DFT results

crystal	space group	system	functional	hole deformation potential [eV]
BiSbTeSe2	R3m	-	strained cells' levels (r²SCAN, without spin-orbit coupling)	4.2
orthorhombic ordered Mg0.75Hg0.25O	Pmn2_1	-	strained cells' levels (r²SCAN, without spin-orbit coupling)	3.5
monoclinic CdSbS2Br	C2/m	-	strained cells' levels (r²SCAN, without spin-orbit coupling)	1.6
Ag2Ga2SeS3	C2	temperature: 600, bands: hse06, carriers: holes, doping: 19	strained cells' levels (r²SCAN, without spin-orbit coupling)	2.4
ZnSc2S4 thiospinel	-	-	strained cells' levels (r²SCAN, without spin-orbit coupling)	1.0
hexagonal LuAl3C3	P6_3/mmc	-	strained cells' levels (r²SCAN, without spin-orbit coupling)	3.9
monoclinic Bi3ScS6	P2_1/m	temperature: 900, bands: hse06, carriers: holes, doping: 19	strained cells' levels (r²SCAN, without spin-orbit coupling)	1.8
tetragonal CuCd2GaTe4	I-42m	-	strained cells' levels (r²SCAN, without spin-orbit coupling)	2.0